HSE06 run on YInSe3 (R3c) finished: calculated width of the largest electronic gap close to EF = 1.819 eV, calculated gap between the highest occupied and lowest unoccupied levels = 1.819 eV
PBEsol run on Co3Ni (P63/mmc, hexagonal), W-for-Ni substitution, 1 in 6 finished: substitution energy E_sub = 0.70 eV
PET-OMat-S (machine-learned potential) run on LiGeBiTe3 (P3m1) finished: lowest optical-branch frequency at the BZ center (negative for an imaginary mode) = 48.27 cm⁻¹
r²SCAN+SOC run on AlB2-type VB2 (P6/mmm) finished: density of states within about 0.4 eV of the Fermi energy = 0.372 states/eV per atom
sX-LDA run on ordered Pb2SnMgTe1.5S2.5 (P1, triclinic) finished: calculated band gap = 0.85 eV
BEEF-vdW run on LaYBC2 (I4mm, tetragonal), (100) surface plane, 7.5 Å film (remark: doubtful: the cells may differ in a second way, such as a distortion that only some of them made, so their differences needn't come from the stated change) finished: WF = 3.76 eV
r²SCAN run on LaRhAl4Si2 (P4/mmm), Sn substituting for Al, 1 in 16 finished: unit-cell edge length a = 4.285 Å, cell parameter along the c axis = 8.024 Å, average bond length at the dopant site (9 nearest neighbors) = 2.863 Å, relative change in volume per atom = 1.447 %
PBEsol run on Hg2MgZnSe4 (I-4) finished: directionally averaged hole effective mass (harmonic mean) = 0.121 m₀, polycrystalline shear modulus in the Voigt-Reuss-Hill approximation = 17.19 GPa, E_VRH = 46.58 GPa, highest zone-center phonon frequency of the computed cell = 286.4 cm⁻¹, formation energy referenced to the I-42d phases of HgZnSe2 and HgMgSe2 = 2.325 meV atom⁻¹, isotropic Poisson ratio (VRH) = 0.354
HSE06 run on Ti6Sn2O (P-3m1), neutral Sn interstitial, 27-atom cell finished: density of states within about 0.4 eV of the Fermi energy = 0.544 states/eV per atom
PBE0 run on NaCuTiF6 (P312) (remark: doubtful: it includes the strain energy of another functional's geometry) finished: formation energy referenced to the P-31m phases of Na2TiF6 and Cu2TiF6 = 3.020 meV atom⁻¹
r²SCAN+SOC run on TiIr2Al8 (Immm, orthorhombic), Pb-for-Al substitution (next to 7 Al, 3 Ir and 1 Ti), 6.25% Pb (remark: doubtful: the average over energy may be far from the value at the Fermi level itself, and can even change the other way) finished: density of states within about 0.4 eV of the Fermi energy = 0.240 states/eV per atom
r²SCAN+SOC run on BaRh2Zn (R3m, rhombohedral), (11-20) surface plane, 6.6 Å film finished: WF = 3.12 eV
optB88-vdW run on CaCu2GaGe (Imm2), (010) surface, 12.2 Å film finished: density of states within about 0.2 eV of the Fermi energy = 0.494 states/eV per atom
HISS run on Sr2Ag2Ga (C2/c, monoclinic), (100) surface plane, 15.0 Å film (remark: doubtful) finished: density of states within about 0.2 eV of the Fermi energy = 0.452 states/eV per atom
r²SCAN run on LaAgOSe (P4/nmm, tetragonal), neutral Se vacancy, 32-atom cell finished: calculated width of the largest electronic gap close to EF = 1.472 eV, calculated gap between the highest occupied and lowest unoccupied levels = 1.472 eV
TM run on Mo2PtPd6 (C2/m), (001) surface, 11.6 Å film finished: WF = 4.92 eV
r²SCAN run on YScAs2O8 (I-4m2, tetragonal), neutral H interstitial, 36-atom cell, from the pure elements finished: formation energy E_f = 1.32 eV
r²SCAN run on LiCdInSe3 (Cm), (010) surface, 4.2 Å film finished: electron affinity (EA) = 3.66 eV
r²SCAN+rVV10 run on NbW3Se6Te2 (Pm, monoclinic), neutral Te-on-Se antisite (site 3 of 6), 24-atom cell finished: mean radial shift ⟨Δr⟩ of the defect's first neighbours (negative if inward) = 0.049 Å, largest atomic shift in the host crystal = 0.083 Å
HSE06 run on Mg2La8In (C2/m, monoclinic), (001) surface plane, 7.6 Å film finished: density of states within about 0.2 eV of the Fermi energy = 0.923 states/eV per atom
r²SCAN run on YScAl2N4 (R3m, rhombohedral), (11-20) surface plane, 6.2 Å film finished: surface formation energy = 2.01 J m-2
HSE12 run on In6HgTe4 (P-1, triclinic), (110) surface plane, 8.1 Å film finished: calculated band gap = 0.96 eV
vdW-DF-C09 run on Cs2CaZn2Se3S (Cm) finished: formation energy referenced to the C2/m phases of Cs2CaZn2S4 and Cs2CaZn2Se4 = 4.307 meV atom⁻¹
rVV10 run on HfSn4S3Se7 (P3m1, trigonal), neutral H interstitial, 45-atom cell, from the pure elements finished: formation energy E_f = 0.57 eV
HSE06 run on LaPd2Rh2Hg (Imm2, orthorhombic) finished: density of states within about 0.4 eV of the Fermi energy = 0.472 states/eV per atom
Stillinger-Weber (force field) run on Cd4Hg4TeS7 (P1) finished: polycrystalline shear modulus in the Voigt-Reuss-Hill approximation = 29.39 GPa, E_VRH = 76.02 GPa, highest zone-center phonon frequency of the computed cell = 362.3 cm⁻¹, formation energy referenced to the I-42d phases of CdHgS2 and CdHgTe2 = 15.08 meV atom⁻¹, isotropic Poisson ratio (VRH) = 0.293, longitudinal acoustic velocity (polycrystalline average) = 3.959 km s⁻¹
r²SCAN run on MnFeAs (F-43m, cubic), Zn-for-Mn substitution, 1 in 8 (remark: doubtful) finished: substitution energy E_sub = 0.30 eV
r²SCAN run on β-trisilicon tetranitride, Rh-for-Si substitution, 1 in 18 finished: total magnetization of the cell = 1 μB, maximum atom-resolved spin moment = 0.436 μB
HSE06 run on Sb6S2Te7 (C2/m, monoclinic) finished: calculated band gap = 0.55 eV
PBEsol run on ordered Al0.5In1.5Cu (Fmm2, orthorhombic) finished: atomic volume = 18.0 Å³/atom
PBEsol run on KNa2VO4 (I-42m, tetragonal) finished: lowest optical-branch frequency at the BZ center (negative for an imaginary mode) = 103.9 cm⁻¹
SCAN run on W4Ag (I4/m, tetragonal), Mg-for-Ag substitution, 1 in 5 finished: density of states within about 0.4 eV of the Fermi energy = 0.733 states/eV per atom